r2SCAN on r2SCAN+rVV10 geometries gives a surface Ru atom (bonded to 9 Ru, and to Br and Hf of the adsorbate; 1.2 Å below the adsorbate-free surface's top heavy atom; one of 2 alike) beside intact adsorbed HfBr4 on Ru(0001), with a quarter layer of O in hcp hollows (2×2) (coverage 0.99 per nm²) (remark: partly dissociated, with a bond stretched by over 18%; a bond of the surface opens) a ground-state partial charge on Ru from Bader analysis of -0.03 e and a final-state partial charge on Ru from Bader analysis, including the charge of the core hole of -0.30 e.

r2SCAN on r2SCAN+rVV10 geometries predicts that a surface Ru atom (bonded to 6 Al and 4 Ru, and to Cl and Mo of the adsorbate; 0.2 Å above the adsorbate-free surface's top heavy atom) beside reacted MoOCl4 (split into Cl3MoO (on Al and Ru) and Cl (on Al and Ru)) on clean (110) surface of RuAl (adsorbate coverage of 1.00 per nm²) (remark: other products may be lower) has a ground-state partial charge on Ru from Bader analysis of -1.46 e and a final-state partial charge on Ru from Bader analysis, including the charge of the core hole of -1.35 e.

r2SCAN gives an excess Ru atom in non-crystalline Ni$_{60}$Nb$_{40}$ (inserted into the largest voids, then relaxed, average over sites) (remark: a learned potential made the glass) a QTAIM charge of Ru at the equilibrium position of -0.87 e, a Bader atomic volume of Ru in the relaxed resting position of 17.0 Å^3, a Ru magmom, relaxed site of 0.0 μ_B and a d$_{NN}$ of Ru at its relaxed site of 2.44 Å.

r2SCAN predicts that an excess Ru atom in non-crystalline Ru$_{50}$Ta$_{50}$ (inserted into the largest voids, then relaxed, average over sites) (remark: a learned potential made the glass) has a QTAIM charge of Ru at the equilibrium position of -0.83 e, a Bader atomic volume of Ru in the relaxed resting position of 16.8 Å^3, a Ru magmom, relaxed site of 0.0 μ_B and a d$_{NN}$ of Ru at its relaxed site of 2.46 Å.

r2SCAN gives Ru on Rh's site at the coherent twin boundary on (111) in Rh (Fm-3m) a Bader charge on Ru at the site closest to the fault plane of 0.23 e, a nearest-neighbor distance of Ru on the site nearest the fault plane of 2.671 Å, a QTAIM charge of Ru at a site remote from the fault of 0.24 e, a Ru nearest-neighbour distance far from the fault plane of 2.674 Å and a relaxation volume Ω$_{rel}$ in the bulk-like region distant from the fault of -0.3 Å^3.